Computed values

DFT-r2SCAN predicts that orthorhombic intermetallic MoRu₆Al₅ (space group Immm, No. 71) has a lowest principal unscreened plasma frequency of 2.92 eV.
r²SCAN+rVV10 with HSE06 band edges gives the Ca₃BiN(100)/monoclinic HfZrO₄(001) [ferroelectric hafnia (100)] interface (remark: this method missed its lab check) a barrier height for electrons going from HfZrO₄ to Ca₃BiN of 0.11 eV.
DFT-r2SCAN gives Ir-193 Moessbauer spectrometry of orthorhombic intermetallic Y₁₁Ir₄Zn₉ (space group Cmmm, No. 65) an Ir quadrupole splitting of 3.16 mm/s, a principal EFG component Vzz at the Ir site of 19.3 ×10²¹ V/m² and an asymmetry parameter of the electric field gradient at Ir of 0.62.
DFT-HSE06 gives tetragonal PuNF (space group P4/nmm, No. 129) a calculated smallest direct gap of 1.68 eV.
r²SCAN+SOC gives monoclinic calcium copper chromium sulfide (CaCuCrS₃) (space group P2₁/m, No. 11) a magnetic anisotropy energy (MAE) of 0.026 meV per magnetic atom.
HSE06+SOC gives electrons in Cs2CdFe(CN)6 (space group Fm-3m) a S (300 K, doping 1e+18 cm⁻³) of -424 μV K⁻¹, a S (300 K, doping 1e+19 cm⁻³) of -232 μV K⁻¹, a S (300 K, doping 1e+20 cm⁻³) of -77 μV K⁻¹ and a S (300 K, doping 1e+21 cm⁻³) of -45 μV K⁻¹.
r²SCAN+rVV10 gives SmAuSb2 (space group P4/nmm) a principal EFG component Vzz at the Au site of -1.27 ×10²¹ V/m², an asymmetry parameter of the electric field gradient at Au of 0.00, an Au NQCC (absolute value) of 16.8 MHz and a highest ν_NQR(Au) of 8.40 MHz.
DFT-r2SCAN predicts that rhombohedral palladium ruthenium fluoride (PdRuF₆) (space group R3̄, No. 148) has a root-mean-square displacement of palladium along the c axis at 298 K of 0.088 Å, an rms thermal displacement of Pd atoms normal to the c axis at 298 K of 0.095 Å, a root-mean-square displacement of ruthenium along the c axis at 298 K of 0.080 Å, an rms thermal displacement of Ru atoms normal to the c axis at 298 K of 0.088 Å, a root-mean-square displacement of fluorine along the c axis at 298 K of 0.126 Å and an rms thermal displacement of F atoms normal to the c axis at 298 K of 0.119 Å.
DFT-HSE06 predicts that substitutional tantalum on the aluminum site (Ta_Al) in amorphous Al₅₀N₅₀ (at.%) (arithmetic mean over sites) (remark: this method failed its lab check in oxides; a learned potential made the glass) has a (0/−) thermodynamic transition level below the conduction band edge of 0.33 eV.
HSE06+SOC predicts that tetragonal BaGe₂P₂ (space group P4₂mc, No. 105) has a Seebeck coefficient α at 600 K without doping of -55 μV K⁻¹.
r²SCAN+rVV10 predicts that Au-197 Moessbauer spectrometry of monoclinic rubidium gold selenide (Rb₂Au₂Se₃) (space group C2/c, No. 15) has an Au quadrupole splitting of -5.36 mm/s, a principal EFG component Vzz at the Au site of -50.5 ×10²¹ V/m² and an asymmetry parameter of the electric field gradient at Au of 0.07.
r²SCAN+U predicts that Ag2NiF4 (space group Pbam) has a Néel point of 2.3 K, a T_ord (mean field) of 4.5 K, a Curie-Weiss temperature θCW of 1.6 K and a spin-wave velocity vsw (maximum) of 0.27 km s⁻¹.
DFT-r2SCAN gives tetragonal Zn₂SnSiAs₄ (space group I4̄, No. 82) a m* (hole polaron) of 0.37 m_e.
r²SCAN+SOC gives cubic molybdenum chromium carbide (MoCr₂₂C₆) (space group Fm3̄m, No. 225) a magneto-crystalline anisotropy energy density K_MCA of 0.16 MJ/m³ and a magnetic anisotropy energy (MAE) of 0.014 meV per magnetic atom.
r²SCAN shifted to the HSE06 gap gives monoclinic cesium titanium fluoride (Cs₂TiF₇) (space group C2/c, No. 15) an absorption coefficient at 589 nm from direct transitions of 18 per μm.
DFT-r2SCAN gives orthorhombic intermetallic BaPdPtIn₅ (space group Imm2, No. 44) a principal EFG component Vzz at the Pt site of 2.84 ×10²¹ V/m² and an asymmetry parameter of the electric field gradient at Pt of 0.17.